Simulation summary

With DFT (PBEsol), we obtain for the open step (edge ∥ [11-2]) on the (111) surface (N termination) of TiN (titanium mononitride) in Fm-3m (step of single-layer height, not reconstructed, (243) vicinal model, terrace width = 8.9 Å, energetically preferred edge termination (PBEsol, midpoint chemical potentials), lowest edge coordination number 3 at N, step excess ΔN_N = −1 per period with respect to bulk and terraces) a lowering of the step energy by relaxation (per period) of -2402 meV, a number of missing neighbours per period (within 2.53 Å, beyond the terraces') of 0.00, a step period of 5.16 Å and a step height of 2.43 Å.